Computed values

- monoclinic Sc7RhO12 (#15), (110) surface: r2SCAN γ_surf 1.47 J/m^2
- trigonal TiNbTc (#156), (11-20) surface: r2SCAN γ_surf 2.44 J/m^2